## CaIrSi in P4/nmm, no. 129, 193Ir Mössbauer spectrum
r2SCAN meta-GGA results
Ir Mössbauer isomer shift with respect to iridium metal: 0.02 mm/s

## KIrCl<sub>6</sub> in F-43m, no. 216, 193Ir Mössbauer spectrum
r²SCAN+rVV10 results
Ir Mössbauer isomer shift with respect to iridium metal: -0.34 mm/s
Mössbauer quadrupole splitting of iridium: 0.00 mm/s

## WIr2Al8 in Immm, 193Ir Mössbauer spectrum
r2SCAN meta-GGA results
Ir Mössbauer isomer shift with respect to iridium metal: 0.40 mm/s

## IrV<sub>5</sub>Te<sub>12</sub> in Cm, no. 8, 193Ir Mössbauer spectrum
r²SCAN+rVV10 results
Ir Mössbauer isomer shift with respect to iridium metal: -0.79 mm/s

## Ca2RuIrGe2 in Ibam, 193Ir Mössbauer spectrum
r2SCAN meta-GGA results
Ir Mössbauer isomer shift with respect to iridium metal: -0.42 mm/s

## RuIrO<sub>4</sub> in Cmmm, no. 65, 193Ir Mössbauer spectrum
r2SCAN meta-GGA results
Ir Mössbauer isomer shift with respect to iridium metal: -0.82 mm/s

## CaLa2Ir in R-3m, 193Ir Mössbauer spectrum
r2SCAN meta-GGA results
Ir Mössbauer isomer shift with respect to iridium metal: 3.82 mm/s

## Sr<sub>2</sub>IrAuN in P4/mmm, no. 123, 193Ir Mössbauer spectrum
r2SCAN meta-GGA results
Ir Mössbauer isomer shift with respect to iridium metal: 1.61 mm/s

## SrIrIn in Pnma, no. 62, 193Ir Mössbauer spectrum
r2SCAN meta-GGA results
Ir Mössbauer isomer shift with respect to iridium metal: 0.82 mm/s

## IrLa6I10 in P-1, 193Ir Mössbauer parameters
r²SCAN+rVV10 results
Ir Mössbauer isomer shift with respect to iridium metal: 3.53 mm/s

## La2Ir2Zn in C2/c, 193Ir Mössbauer spectrum
r2SCAN meta-GGA results
Ir Mössbauer isomer shift with respect to iridium metal: 1.65 mm/s

## Hf2V3Ir in R-3m, 193Ir Mössbauer spectrum
r2SCAN meta-GGA results
Ir Mössbauer isomer shift with respect to iridium metal: 2.31 mm/s